Calculations on ZrCo6Ge3Si3 (space group P-6m2) (+2% biaxial strain in the (0001) plane) with SevenNet-l3i5 (machine-learned potential) yield a strain-induced change in total energy of 10.18 meV atom⁻¹ and a mean in-plane stress (negative in compression) of 6.195 GPa. Calculations on Y2HfTiO7 (yttrium hafnium titanium oxide) (space group Cm, no. 8) (biaxially strained by +1% in the (100) plane) with PET-OMAD-S (machine-learned potential) yield a strain-induced change in total energy of 1.109 meV atom⁻¹ and a mean in-plane stress (negative in compression) of 1.203 GPa. With GGA-PBEsol, we obtain for Cs4LiAgV2O8 (space group Cm) (-1.5% uniaxial strain along [100]) a strain-induced change in total energy of 0.442 meV atom⁻¹ and an axial stress under uniaxial loading (tensile positive) of -0.427 GPa. Calculations on monoclinic HfO2 (biaxially strained by -2.25% in the (001) plane) with GGA-PBEsol yield a strain-induced change in total energy of 16.51 meV atom⁻¹ and a mean in-plane stress (negative in compression) of -10.30 GPa. With EAM (force field), we obtain for the Ti-Al compound Ti3Al5 (space group Pmmm, no. 47) (biaxially strained by +3% in the (001) plane) a strain-induced change in total energy of 13.38 meV atom⁻¹ and a mean in-plane stress (negative in compression) of 3.898 GPa. With GGA-PBE, we obtain for Ba2ZnAsBi (space group Ima2, no. 46) (+1.6% [100] uniaxial strain) a strain-induced change in total energy of 1.464 meV atom⁻¹ and an axial stress under uniaxial loading (tensile positive) of 0.867 GPa. With PET-OMAD-S (machine-learned potential), we obtain for BaPbZr2O6 (barium lead zirconium oxide) (space group P4/mmm, no. 123) (biaxially strained by -1% in the (001) plane) a strain-induced change in total energy of 3.219 meV atom⁻¹ and a mean in-plane stress (negative in compression) of -3.661 GPa. Calculations on PbRe2O6 (lead rhenium oxide) (space group R-3m, no. 166) (-1.2% [0001] uniaxial strain) with PET-MAD-S 1.6 (machine-learned potential) yield a strain-induced change in total energy of 2.383 meV atom⁻¹ and an axial stress under uniaxial loading (tensile positive) of -4.765 GPa. Calculations on tetragonal BaTiO3 (+1% [001] uniaxial strain) with rigid-ion Morse (force field) (remark: doubtful) yield a strain-induced change in total energy of 0.512 meV atom⁻¹ and an axial stress under uniaxial loading (tensile positive) of 1.268 GPa. Calculations on the Co-Ni-Fe compound Co3NiFe4 (space group Im-3m, no. 229) (-3% [001] uniaxial strain) with MACE-MPA-0 (machine-learned potential) yield a strain-induced change in total energy of 4.493 meV atom⁻¹ and an axial stress under uniaxial loading (tensile positive) of -4.231 GPa. Calculations on YIn2N3 (yttrium indium nitride) (space group C2/c, no. 15) (biaxially strained by -3% in the (001) plane) with GGA-PBEsol yield a strain-induced change in total energy of 28.91 meV atom⁻¹ and a mean in-plane stress (negative in compression) of -12.09 GPa. Calculations on hexagonal BaVSe3 (biaxially strained by +1.5% in the (0001) plane) with MACE-MPA-0 (machine-learned potential) yield a strain-induced change in total energy of 2.611 meV atom⁻¹ and a mean in-plane stress (negative in compression) of 1.097 GPa. With GGA-PBE, we obtain for ZrTi3O8 (zirconium titanium oxide) (space group C222, no. 21) (biaxially strained by +3% in the (010) plane) a strain-induced change in total energy of 17.42 meV atom⁻¹ and a mean in-plane stress (negative in compression) of 7.511 GPa. With rigid-ion Morse (force field), we obtain for BaSrZrTiO6 (space group Pmmm, no. 47) (-0.8% [010] uniaxial strain) a strain-induced change in total energy of 0.699 meV atom⁻¹ and an axial stress under uniaxial loading (tensile positive) of -2.086 GPa. Calculations on a two-dimensional crystal of CrTe2 (chromium telluride) (uniaxial strain of +4% in the sheet plane, transverse to the shortest primitive vector, no Poisson relaxation) with CHGNet 0.3.0 (machine-learned potential) yield a strain-induced change in total energy of 2.531 meV atom⁻¹ and an in-plane uniaxial stress (+ tensile, − compressive) of 0.488 N/m. With PET-OMAD-S (machine-learned potential), we obtain for the W-Ti-Al compound WTiAl10 (space group P312, no. 149) (-3% [0001] uniaxial strain, lateral dimensions fixed) a strain-induced change in total energy of 11.40 meV atom⁻¹ and an axial stress under uniaxial loading (tensile positive) of -7.979 GPa. With PBE+D3(BJ), we obtain for BiSb3Se2Te4 (space group Cm, no. 8) (+0.75% [010] uniaxial strain) a strain-induced change in total energy of 0.287 meV atom⁻¹ and an axial stress under uniaxial loading (tensile positive) of 0.418 GPa. With PET-MAD-S 1.6 (machine-learned potential), we obtain for a two-dimensional crystal of Ge2CO2 (-3% equibiaxial in-plane strain) a strain-induced change in total energy of 20.82 meV atom⁻¹ and an average in-plane stress (tensile positive) of -6.149 N/m. Calculations on 2H-WSSe (space group P63mc) (-1% biaxial strain in the (0001) plane) with r2SCAN+D3(BJ) yield a strain-induced change in total energy of 3.472 meV atom⁻¹ and a mean in-plane stress (negative in compression) of -2.862 GPa. With PET-MAD-S 1.6 (machine-learned potential), we obtain for HgZn4S5 (mercury zinc sulfide) (space group R3m, no. 160) (+1.2% [0001]/[11-20] shear strain) a strain-induced change in total energy of 0.212 meV atom⁻¹ and a shear component of the stress tensor of 0.278 GPa. Calculations on Ga8P3As2Sb3 (space group Pm, no. 6) (biaxially strained by +1.2% in the (100) plane) with SevenNet-0 (machine-learned potential) yield a strain-induced change in total energy of 1.979 meV atom⁻¹ and a mean in-plane stress (negative in compression) of 1.067 GPa. Calculations on InAl2P3 (space group Pmm2) (-2.4% biaxial strain in the (010) plane) with GFN1-xTB (tight binding) yield a strain-induced change in total energy of 10.51 meV atom⁻¹ and a mean in-plane stress (negative in compression) of -3.099 GPa. With GGA-PBE, we obtain for WMoO6 (tungsten molybdenum oxide) (space group P2_1, no. 4) (biaxially strained by +1% in the (001) plane) a strain-induced change in total energy of 0.904 meV atom⁻¹ and a mean in-plane stress (negative in compression) of 1.060 GPa. With PET-OMAD-S (machine-learned potential), we obtain for PbF2 (lead fluoride) (space group Fm-3m, no. 225) (biaxially strained by -1.5% in the (111) plane) a strain-induced change in total energy of 1.978 meV atom⁻¹ and a mean in-plane stress (negative in compression) of -1.310 GPa.